Calculated properties

According to HSE06, Ta substituting for Te in Fr4TeO5 (I4) (1 in 4) (remark: doubtful: the cell's symmetry or starting geometry may have kept it from a lower structure) has a ΔE$_{sub}$ of -5.03 eV.
According to LDA, a two-dimensional (2D) nanosheet of Bi$_4$Sb$_2$S$_2$Te$_7$ (P1, triclinic) (1-layer slab) (remark: doubtful: it includes the strain energy of another functional's geometry) has a formation enthalpy of -0.15 eV per atom.
At the HSE06 level, the (1 0 0) facet of ordered RbCl$_{0.8}$I$_{0.2}$ (C2/m, monoclinic) (13.6 Å thick film) shows a mean NN distance of 3.255 Å, a film thickness (nucleus to nucleus) of 12.66 Å and a smallest interatomic separation of 3.087 Å.
According to vdW-DF2, the (0 1 0) facet of SnAu$_5$Y$_6$ (Cmmm, orthorhombic) (7.6 Å thick film) (remark: doubtful: it includes the strain energy of another functional's geometry) has a specific surface energy of 0.82 J/m^2.